Calculated properties

compound; space group; method; N_5p(EF) of Te in states/(eV·Te atom)
La3BiNTe; P21/m; r2SCAN+rVV10; 0.059